DFT results

Q: What does PBEsol give for In3Ni4Y2 in P-3m1, no. 164?
A: The formation energy is -0.36 eV/atom.

Task: estimate the BEEF-vdW result for MoZr2C2 in P-6m2, no. 187 (with the lattice vectors of Ti2MoC2).
Answer: calculated band gap 0.00 eV

Q: What does LDA give for Cu2ZnGeS4 in Ama2?
A: The density of states within about 0.4 eV of the Fermi level is 0.314 states/eV per atom.

Task: estimate the SevenNet-0 (machine-learned potential) result for Hf3Si in Cmcm, no. 63.
Answer: formation energy -0.30 eV/atom

Task: estimate the r²SCAN result for Ga10Cu3FeBa2 in Cm, no. 8 (7.5 GPa).
Answer: density of states within about 0.4 eV of the Fermi level 0.336 states/eV per atom

Task: estimate the HSE06 result for Ag3CdTi4Zr4 in I4mm, no. 107.
Answer: density of states within about 0.4 eV of the Fermi level 0.503 states/eV per atom

Q: What does PBEsol+DMFT give for Sn2MoS6 in P-31m, no. 162?
A: The largest lasting moment of a d shell in the paramagnet is 0.390 μB, the largest instantaneous moment of a d shell is 1.872 μB and the mass enhancement of the quasiparticles is 1.234.

Task: estimate the r²SCAN result for Al3Cu5 in P3m1, no. 156.
Answer: volume 13.0 Å³/atom